DFT results

Formula & System & Functional & Remark & Result \\
\hline
amorphous SiO$_{2}$ with a surface OH density of 4.1 nm⁻² & surface O atom (bonded to Si, and to C of the adsorbate; 2.2 Å below the adsorbate-free surface's top heavy atom) beside reacted MeCHO (inserted into a surface Si-O bond), at a coverage of 0.69/nm² & HSE06 ΔSCF on r2SCAN+rVV10 geometries & its lab check passed, but had no case like this; one small patch, and a learned potential made the glass; the surface is metastable, as it has a lower form; other products may be lower & O 1s core ionization energy (relative to the vacuum level of the surface with no adsorbate, calibrated using one experimental peak) 538.15 eV; O 1s CLS relative to the substrate component -0.02 eV \\
pristine TiN (100) facet & O atom (bonded to H and C; donating an H bond to N) of intact adsorbed EtCOOH, at a coverage of 0.86/nm² & r2SCAN ΔSCF on r2SCAN+rVV10 geometries & its lab check passed, but had no case like this; at best metastable, as a reacted form is lower; the hole is probably overscreened in this small cell & O 1s core-electron binding energy (CEBE) from E$_{F}$ on a scale anchored to one measured line 533.81 eV \\
bare RuAl(110) & O atom (in Cl3OW; bonded to W, and to Al of the surface) of reacted WOCl4 (split into Cl3OW (on Al and Ru) and Cl (on Al and Ru)), coverage 1.00 per nm² & RPBE ΔSCF on r2SCAN+rVV10 geometries & its lab check passed, but had no case like this; other products may be lower & O 1s core-electron binding energy (CEBE) from E$_{F}$ on a scale anchored to one measured line 530.30 eV \\
OH/H-terminated Si(100)-(2×1) (one of each per dimer, all OH on the same side of the dimer row) & surface O atom (bonded to H and Si, and to Hf of the adsorbate; level with the adsorbate-free surface's top heavy atom; one of 2 alike) beside intact adsorbed HfF4, at a coverage of 0.85/nm² & r2SCAN ΔSCF on r2SCAN+rVV10 geometries & its lab check passed, but had no case like this & O 1s core ionization energy (relative to the vacuum level of the surface with no adsorbate, calibrated using one experimental peak) 537.46 eV \\
am-HfO$_{2}$ with a surface F concentration of 6.7 at./nm² & O atom (in ClMoO2; bonded to Mo, and to Hf of the surface; one of 2 alike) of reacted MoO2Cl2 (split into ClMoO2 (on Hf and O) and Cl (on Hf)), at a coverage of 0.84/nm² & r2SCAN ΔSCF on r2SCAN+rVV10 geometries & its lab check passed, but had no case like this; one small patch, and a learned potential made the glass; the surface is metastable, as it has a lower form; other products may be lower & O 1s core ionization energy (relative to the vacuum level of the surface with no adsorbate, calibrated using one experimental peak) 537.11 eV; O 1s CLS relative to the substrate component 1.48 eV; O 1s core-level shift excluding final-state screening, relative to the same line of the substrate 1.65 eV; final-state contribution to the O 1s core-level shift relative to the substrate peak -0.17 eV \\
amorphous Al$_{2}$O$_{3}$ with a surface OH density of 7.2 nm⁻² & surface O atom (bonded to H and Al, and to W of the adsorbate; level with the adsorbate-free surface's top heavy atom) beside intact adsorbed WOCl4, at a coverage of 0.90/nm² & PBEsol ΔSCF on r2SCAN+rVV10 geometries & its lab check passed, but had no case like this; one small patch, and a learned potential made the glass; the surface is metastable, as it has a lower form; a bond of the surface opens & O 1s core ionization energy (relative to the vacuum level of the surface with no adsorbate, calibrated using one experimental peak) 537.14 eV; O 1s CLS relative to the substrate component 1.10 eV \\
bare Ru(0001) & O atom (bonded to C and Al, and to Ru of the surface) of intact adsorbed AlMe2(OiPr), coverage 0.99 per nm² & r2SCAN ΔSCF on r2SCAN+rVV10 geometries & its lab check passed, but had no case like this; at best metastable, as a reacted form is lower & O 1s core-electron binding energy (CEBE) from E$_{F}$ on a scale anchored to one measured line 531.41 eV \\
bare Cu(111) surface & O atom (bonded to C, and to Cu of the surface) of intact adsorbed benzaldehyde, at a coverage of 1.14/nm² & r2SCAN ΔSCF on r2SCAN+rVV10 geometries & its lab check passed, but had no case like this & O 1s core-electron binding energy (CEBE) from E$_{F}$ on a scale anchored to one measured line 530.29 eV \\
(0001)-oriented wurtzite-phase ZnO, surface-hydroxylated to 5.6 bridging OH groups/nm² & surface O atom (bonded to H and Zn, and to In of the adsorbate; donating an H bond to O; 0.5 Å above the adsorbate-free surface's top heavy atom) beside the adsorbed product of the step O-H* + InMe3 → O-InMe2* + CH4, at a coverage of 0.92/nm² & HSE06 ΔSCF on r2SCAN+rVV10 geometries & its lab check passed, but had no case like this; the slab has an unscreened polarization field; the slab's own field lowers the top's lines by roughly 0.2 eV against the substrate's; the product may have lower forms & O 1s core ionization energy (relative to the vacuum level of the surface with no adsorbate, calibrated using one experimental peak) 534.02 eV; O 1s CLS relative to the substrate component 0.91 eV \\
Mo(110) surface with a 1/2 ML (2×1) oxygen overlayer in threefold sites & O atom (in C2H5O; bonded to C, and to 3 Mo of the surface) of reacted SiMe3(OEt) (split into C3H9Si (on O) and C2H5O (on Mo)), at a coverage of 0.89/nm² & RPBE ΔSCF on r2SCAN+rVV10 geometries & its lab check passed, but had no case like this; other products may be lower & O 1s core-electron binding energy (CEBE) from E$_{F}$ on a scale anchored to one measured line 531.96 eV \\
orthorhombic Hf0.5Zr0.5O2 between W(001) electrodes & O atom (bonded to 1 Hf at 1.94 Å and 1 Zr at 2.11 Å with an angle of 152°; 4.1 Å into the orthorhombic Hf0.5Zr0.5O2 from the electrode's outer plane that the polarization points away from) in a stack & PBEsol ΔSCF on r2SCAN geometries & atoms' shifts narrowly missed their lab check; one small model of the interface; the oxide's binding energies are probably too high & BE(O 1s) from the Fermi level after calibration against a single measured line 529.99 eV \\
pristine NiAl (110) facet & O atom (bonded to C; one of 4 alike) of intact adsorbed Mo(CO)6, at a coverage of 1.08/nm² & PBEsol ΔSCF on r2SCAN+rVV10 geometries & its lab check passed, but had no case like this; at best metastable, as a reacted form is lower & O 1s core-electron binding energy (CEBE) from E$_{F}$ on a scale anchored to one measured line 532.75 eV \\
amorphous InGaZnO4 with 6.9 OH per nm² & surface O atom (bonded to 3 Ga; 2.6 Å below the adsorbate-free surface's top heavy atom) beside intact adsorbed AlMe2Cl, coverage 0.86 per nm² & HSE06 ΔSCF on r2SCAN+rVV10 geometries & its lab check passed, but had no case like this; one small patch, and a learned potential made the glass; the surface is metastable, as it has a lower form; a bond of the surface opens & O 1s core ionization energy (relative to the vacuum level of the surface with no adsorbate, calibrated using one experimental peak) 535.02 eV; O 1s CLS relative to the substrate component 0.48 eV \\
amorphous HfO2 between TiN(001) electrodes & O atom (bonded to 3 Hf at 2.12 to 2.42 Å and 1 Ti at 2.14 Å; 2.5 Å from the defect's centre; 2.2 Å into the amorphous HfO2 from the electrode's outer plane) at an O vacancy (4.3 Å into the amorphous HfO2 from the electrode's outer plane) in a stack & r2SCAN ΔSCF & atoms' shifts narrowly missed their lab check; one small model of the interface; the stack has a lower, rebuilt form; the oxide's binding energies are probably too high & BE(O 1s) from the Fermi level after calibration against a single measured line 530.98 eV \\